Simulation summary

Q: What does HSE03 give for Sn4AgCo [P4/mmm, No. 123]?
A: The density of states within about 0.2 eV of the Fermi energy is 0.485 states/eV per atom.